HSE06 predicts that a Ni_i center in 4H-silicon carbide (space group P63mc) (lowest-energy configuration for each charge state) (remark: not checked against measurements) has a lowest of the three principal elastic dipole components, charge +2, Fermi level pinned to the VBM (positive = lattice dilation) of 2.3 eV, an elastic dipole tensor, middle principal component, q = +2, EF at VBM, positive if the defect expands the lattice of 15.1 eV and a maximum principal elastic dipole, charge +2, EF − E_VBM = 0 (positive for expansion) of 15.1 eV.
r2SCAN gives Cl on O's site next to interstitial O in alpha-Al2O3 (space group R-3c) (in its lowest form at each charge) (remark: not checked against measurements) a lowest of the three principal elastic dipole components, charge -1, Fermi level pinned to the VBM (positive = lattice dilation) of 20.6 eV, an elastic dipole tensor, middle principal component, q = -1, EF at VBM, positive if the defect expands the lattice of 38.7 eV and a maximum principal elastic dipole, charge -1, EF − E_VBM = 0 (positive for expansion) of 46.3 eV.
r2SCAN predicts that a Sn_i center in ZnO (zinc oxide) (at the energy minimum of the migration path) (remark: a rival form or path lies close; not checked against measurements) has a lowest of the three principal elastic dipole components, charge +2, Fermi level pinned to the VBM (positive = lattice dilation) of 24.7 eV, an elastic dipole tensor, middle principal component, q = +2, EF at VBM, positive if the defect expands the lattice of 26.5 eV and a maximum principal elastic dipole, charge +2, EF − E_VBM = 0 (positive for expansion) of 30.1 eV.
PBEsol predicts that a Cl_i center in GaAs (gallium arsenide) (at the energy minimum of the migration path) (remark: a rival form or path lies close; the same calculation in r2SCAN missed its lab check) has a lowest of the three principal elastic dipole components, charge +1, Fermi level pinned to the VBM (positive = lattice dilation) of 6.4 eV, an elastic dipole tensor, middle principal component, q = +1, EF at VBM, positive if the defect expands the lattice of 6.4 eV and a maximum principal elastic dipole, charge +1, EF − E_VBM = 0 (positive for expansion) of 20.5 eV.
HSE06 predicts that an Ag_Si center in α-quartz silica (space group P3221) (lowest-energy configuration for each charge state) (remark: depends on the cell's size; not checked against measurements) has a lowest of the three principal elastic dipole components, charge -1, Fermi level pinned to the VBM (positive = lattice dilation) of -0.6 eV, an elastic dipole tensor, middle principal component, q = -1, EF at VBM, positive if the defect expands the lattice of 1.5 eV and a maximum principal elastic dipole, charge -1, EF − E_VBM = 0 (positive for expansion) of 17.1 eV.
HSE06 gives F_O–V_O in cubic scandium oxide (lowest-energy configuration for each charge state) (remark: not checked against measurements) a lowest of the three principal elastic dipole components, charge +1, Fermi level pinned to the VBM (positive = lattice dilation) of 0.3 eV, an elastic dipole tensor, middle principal component, q = +1, EF at VBM, positive if the defect expands the lattice of 1.1 eV and a maximum principal elastic dipole, charge +1, EF − E_VBM = 0 (positive for expansion) of 2.8 eV.
PBEsol gives a B_i center in Nb (niobium) (at the energy minimum of the migration path) (remark: this method missed its lab check) a lowest eigenvalue of the elastic dipole tensor (positive for lattice expansion) of 9.6 eV, a P2, elastic dipole tensor eigenvalue with P1 ≤ P2 ≤ P3 (positive for expansion) of 9.6 eV and an elastic dipole tensor, max. principal value (> 0 for expansion) of 17.6 eV.
HSE06 predicts that an Y_Hf center in HfZrO4 (HZO) (space group Pc) (ordered alloy, ground-state structure in each charge state) (remark: not checked against measurements) has a lowest of the three principal elastic dipole components, charge -1, Fermi level pinned to the VBM (positive = lattice dilation) of 6.5 eV, an elastic dipole tensor, middle principal component, q = -1, EF at VBM, positive if the defect expands the lattice of 10.0 eV and a maximum principal elastic dipole, charge -1, EF − E_VBM = 0 (positive for expansion) of 13.2 eV.
DD-r2SCAN gives Li_Mg–V_Mg in MgO (magnesium oxide) (lowest-energy configuration for each charge state) (remark: the supercell may bias an open shell's anisotropy; not checked against measurements) a lowest of the three principal elastic dipole components, charge -1, Fermi level pinned to the VBM (positive = lattice dilation) of 1.8 eV, an elastic dipole tensor, middle principal component, q = -1, EF at VBM, positive if the defect expands the lattice of 3.2 eV and a maximum principal elastic dipole, charge -1, EF − E_VBM = 0 (positive for expansion) of 3.8 eV.
DD-r2SCAN predicts that V_In–V_P in InP (indium phosphide) (lowest-energy configuration for each charge state) has an algebraically smallest eigenvalue of Pij, the elastic dipole tensor, in the 0 charge state (positive if the crystal expands) of -3.0 eV, an intermediate eigenvalue of the elastic dipole tensor in charge state 0 (positive for lattice expansion) of 0.3 eV and a highest principal component of the elastic dipole tensor, P_max (charge state 0, positive for expansion of the host) of 0.3 eV.
HSE06 gives Mg_Al–V_Al in AlN (aluminum nitride) (lowest-energy configuration for each charge state) (remark: the spin is unsure; not checked against measurements) a lowest of the three principal elastic dipole components, charge -1, Fermi level pinned to the VBM (positive = lattice dilation) of 4.5 eV, an elastic dipole tensor, middle principal component, q = -1, EF at VBM, positive if the defect expands the lattice of 16.3 eV and a maximum principal elastic dipole, charge -1, EF − E_VBM = 0 (positive for expansion) of 16.7 eV.
r2SCAN predicts that N on O's site next to interstitial H in anatase TiO2 (space group I41/amd) (in its lowest form at each charge) (remark: not checked against measurements) has an algebraically smallest eigenvalue of Pij, the elastic dipole tensor, in the 0 charge state (positive if the crystal expands) of 1.3 eV, an intermediate eigenvalue of the elastic dipole tensor in charge state 0 (positive for lattice expansion) of 3.0 eV and a highest principal component of the elastic dipole tensor, P_max (charge state 0, positive for expansion of the host) of 4.9 eV.
HSE06 predicts that Ru on Ga's site in CuAu-I ordered InGaAs2 (space group P-4m2) (an ordered alloy, in its lowest form at each charge) (remark: not checked against measurements) has an algebraically smallest eigenvalue of Pij, the elastic dipole tensor, in the 0 charge state (positive if the crystal expands) of -4.4 eV, an intermediate eigenvalue of the elastic dipole tensor in charge state 0 (positive for lattice expansion) of -3.7 eV and a highest principal component of the elastic dipole tensor, P_max (charge state 0, positive for expansion of the host) of 2.1 eV.
RPBE predicts that an Ir_Co center in hcp cobalt (space group P63/mmc) (remark: this method missed its lab check) has a lowest eigenvalue of the elastic dipole tensor (positive for lattice expansion) of 5.3 eV, a P2, elastic dipole tensor eigenvalue with P1 ≤ P2 ≤ P3 (positive for expansion) of 6.2 eV and an elastic dipole tensor, max. principal value (> 0 for expansion) of 6.2 eV.
RPBE predicts that a Mg_Cu center in theta-copper dialuminide (remark: not checked against measurements) has a lowest eigenvalue of the elastic dipole tensor (positive for lattice expansion) of 7.2 eV, a P2, elastic dipole tensor eigenvalue with P1 ≤ P2 ≤ P3 (positive for expansion) of 7.2 eV and an elastic dipole tensor, max. principal value (> 0 for expansion) of 8.6 eV.
r2SCAN gives Hf on Co's site in B20 CoSi (space group P213) (remark: not checked against measurements) a lowest eigenvalue of the elastic dipole tensor (positive for lattice expansion) of 23.1 eV, a P2, elastic dipole tensor eigenvalue with P1 ≤ P2 ≤ P3 (positive for expansion) of 23.1 eV and an elastic dipole tensor, max. principal value (> 0 for expansion) of 29.7 eV.
HSEsol gives Al on Sn's site next to F on O's site in rutile SnO2 (space group P42/mnm) (in its lowest form at each charge) (remark: the supercell may bias an open shell's anisotropy; not checked against measurements) a lowest of the three principal elastic dipole components, charge +1, Fermi level pinned to the VBM (positive = lattice dilation) of -16.8 eV, an elastic dipole tensor, middle principal component, q = +1, EF at VBM, positive if the defect expands the lattice of -11.0 eV and a maximum principal elastic dipole, charge +1, EF − E_VBM = 0 (positive for expansion) of 1.5 eV.
DD-r2SCAN gives V_Ga–H_i in monoclinic gallium oxide (lowest-energy configuration for each charge state) (remark: the supercell may bias an open shell's anisotropy; not checked against measurements) a lowest of the three principal elastic dipole components, charge -1, Fermi level pinned to the VBM (positive = lattice dilation) of -11.7 eV, an elastic dipole tensor, middle principal component, q = -1, EF at VBM, positive if the defect expands the lattice of -4.1 eV and a maximum principal elastic dipole, charge -1, EF − E_VBM = 0 (positive for expansion) of 4.7 eV.
PBEsol gives Ge_Zr–V_Zr in monoclinic zirconia (space group P21/c) (at the energy minimum of the migration path) (remark: a rival form or path lies close; not checked against measurements) a lowest of the three principal elastic dipole components, charge -4, Fermi level pinned to the VBM (positive = lattice dilation) of 6.9 eV, an elastic dipole tensor, middle principal component, q = -4, EF at VBM, positive if the defect expands the lattice of 10.1 eV and a maximum principal elastic dipole, charge -4, EF − E_VBM = 0 (positive for expansion) of 24.0 eV.
HSE06 predicts that a Mn_i center in polar orthorhombic hafnium oxide (space group Pca21) (at the energy minimum of the migration path) (remark: a rival form or path lies close; the supercell may bias an open shell's anisotropy; not checked against measurements) has an algebraically smallest eigenvalue of Pij, the elastic dipole tensor, in the 0 charge state (positive if the crystal expands) of 9.6 eV, an intermediate eigenvalue of the elastic dipole tensor in charge state 0 (positive for lattice expansion) of 12.1 eV and a highest principal component of the elastic dipole tensor, P_max (charge state 0, positive for expansion of the host) of 18.6 eV.
r2SCAN gives P_Si–V_N in β-silicon nitride (space group P63/m) (lowest-energy configuration for each charge state) (remark: the supercell may bias an open shell's anisotropy; not checked against measurements) a lowest of the three principal elastic dipole components, charge -3, Fermi level pinned to the VBM (positive = lattice dilation) of 7.4 eV, an elastic dipole tensor, middle principal component, q = -3, EF at VBM, positive if the defect expands the lattice of 10.9 eV and a maximum principal elastic dipole, charge -3, EF − E_VBM = 0 (positive for expansion) of 26.2 eV.
HSE06 predicts that interstitial H in zinc-blende SiGe (space group F-43m) (an ordered alloy, in the lowest form on its migration path) (remark: not checked against measurements) has a lowest of the three principal elastic dipole components, charge -1, Fermi level pinned to the VBM (positive = lattice dilation) of -0.4 eV, an elastic dipole tensor, middle principal component, q = -1, EF at VBM, positive if the defect expands the lattice of 1.4 eV and a maximum principal elastic dipole, charge -1, EF − E_VBM = 0 (positive for expansion) of 1.4 eV.
r2SCAN gives a N_i center in GaN (gallium nitride) (lowest-energy configuration for each charge state) (remark: not checked against measurements) an algebraically smallest eigenvalue of Pij, the elastic dipole tensor, in the 0 charge state (positive if the crystal expands) of 10.2 eV, an intermediate eigenvalue of the elastic dipole tensor in charge state 0 (positive for lattice expansion) of 11.9 eV and a highest principal component of the elastic dipole tensor, P_max (charge state 0, positive for expansion of the host) of 22.3 eV.
PBEsol gives Ti_Ge–V_Ge in rutile germanium dioxide (space group P42/mnm) (at the energy minimum of the migration path) (remark: a rival form or path lies close; not checked against measurements) a lowest of the three principal elastic dipole components, charge -4, Fermi level pinned to the VBM (positive = lattice dilation) of 11.0 eV, an elastic dipole tensor, middle principal component, q = -4, EF at VBM, positive if the defect expands the lattice of 19.0 eV and a maximum principal elastic dipole, charge -4, EF − E_VBM = 0 (positive for expansion) of 23.4 eV.
HSE06 gives Hf_In–Zn_Ga in InGaZnO4 (IGZO) (space group P2/m) (cation-ordered structure, lowest-energy configuration for each charge state) (remark: not checked against measurements) an algebraically smallest eigenvalue of Pij, the elastic dipole tensor, in the 0 charge state (positive if the crystal expands) of 1.1 eV, an intermediate eigenvalue of the elastic dipole tensor in charge state 0 (positive for lattice expansion) of 2.1 eV and a highest principal component of the elastic dipole tensor, P_max (charge state 0, positive for expansion of the host) of 2.9 eV.
PBEsol gives Al on Si's site next to a vacancy of Si in diamond cubic Si (space group Fd-3m) (in the lowest form on its migration path) (remark: the same calculation in r2SCAN missed its lab check) an algebraically smallest eigenvalue of Pij, the elastic dipole tensor, in the 0 charge state (positive if the crystal expands) of -20.8 eV, an intermediate eigenvalue of the elastic dipole tensor in charge state 0 (positive for lattice expansion) of -12.5 eV and a highest principal component of the elastic dipole tensor, P_max (charge state 0, positive for expansion of the host) of -6.8 eV.
HSE06 predicts that a Fe_La center in hexagonal lanthanum oxide (lowest-energy configuration for each charge state) (remark: the supercell may bias an open shell's anisotropy; not checked against measurements) has an algebraically smallest eigenvalue of Pij, the elastic dipole tensor, in the 0 charge state (positive if the crystal expands) of -7.0 eV, an intermediate eigenvalue of the elastic dipole tensor in charge state 0 (positive for lattice expansion) of -6.9 eV and a highest principal component of the elastic dipole tensor, P_max (charge state 0, positive for expansion of the host) of 1.8 eV.
r2SCAN gives Co on B's site in BN (space group F-43m) (in its lowest form at each charge) (remark: the spin is unsure; not checked against measurements) an algebraically smallest eigenvalue of Pij, the elastic dipole tensor, in the 0 charge state (positive if the crystal expands) of 14.5 eV, an intermediate eigenvalue of the elastic dipole tensor in charge state 0 (positive for lattice expansion) of 23.7 eV and a highest principal component of the elastic dipole tensor, P_max (charge state 0, positive for expansion of the host) of 23.7 eV.
PBEsol predicts that Zr_Ti–V_Ti in hcp titanium (at the energy minimum of the migration path) (remark: a rival form or path lies close; this method missed its lab check) has a lowest eigenvalue of the elastic dipole tensor (positive for lattice expansion) of -3.5 eV, a P2, elastic dipole tensor eigenvalue with P1 ≤ P2 ≤ P3 (positive for expansion) of -1.2 eV and an elastic dipole tensor, max. principal value (> 0 for expansion) of 0.9 eV.
PBEsol predicts that As_C–V_C in C (carbon) (space group Fd-3m) (at the energy minimum of the migration path) (remark: depends on the cell's size; a rival form or path lies close; the same calculation in r2SCAN missed its lab check) has a lowest of the three principal elastic dipole components, charge -1, Fermi level pinned to the VBM (positive = lattice dilation) of -18.4 eV, an elastic dipole tensor, middle principal component, q = -1, EF at VBM, positive if the defect expands the lattice of 30.2 eV and a maximum principal elastic dipole, charge -1, EF − E_VBM = 0 (positive for expansion) of 30.2 eV.
DD-r2SCAN gives F on O's site in cubic Y2O3 (space group Ia-3) (in its lowest form at each charge) (remark: not checked against measurements) a lowest of the three principal elastic dipole components, charge -1, Fermi level pinned to the VBM (positive = lattice dilation) of 5.0 eV, an elastic dipole tensor, middle principal component, q = -1, EF at VBM, positive if the defect expands the lattice of 6.0 eV and a maximum principal elastic dipole, charge -1, EF − E_VBM = 0 (positive for expansion) of 6.3 eV.
HSEsol predicts that Co on Ge's site in diamond-cubic Ge (space group Fd-3m) (in its lowest form at each charge) has a lowest of the three principal elastic dipole components, charge -1, Fermi level pinned to the VBM (positive = lattice dilation) of -5.7 eV, an elastic dipole tensor, middle principal component, q = -1, EF at VBM, positive if the defect expands the lattice of 0.7 eV and a maximum principal elastic dipole, charge -1, EF − E_VBM = 0 (positive for expansion) of 0.7 eV.